{"formula": "NiMnF4", "sg": "Cmmm, #65", "xc": "LDA", "calculated max. energy gap near E_F [eV]": 0.491, "calculated energy of the lowest unoccupied state relative to the highest occupied state [eV]": 0.333}
{"formula": "WTa2Si6 (001)", "sg": "C222, #21", "case": "13.0-Å-thick slab", "xc": "GGA-PBEsol", "avg. NN distance r_NN [Å]": 2.540, "geometric slab thickness excluding atomic radii [Å]": 10.99, "minimum nearest-neighbour distance [Å]": 2.508}
{"formula": "Li2Zn2AsP", "sg": "P-4m2", "xc": "GGA-PBE", "remark": "doubtful", "static dielectric constant ε_0": 17.8}
{"formula": "Zn3S2Se", "sg": "Cm, #8", "case": "Sb_S (site 1 of 4), with 12.5% antimony", "xc": "vdW-DF-C09", "remark": "doubtful", "cell spin magnetic moment [μ_B]": 0.305, "maximum atom-resolved spin moment [μ_B]": 0.136}